Ru3CoAl4 in I4/mmm, +0.5% biaxial strain in the (110) plane | DFT (r2SCAN) | out-of-plane strain ε⊥ for the (110) orientation -0.392 %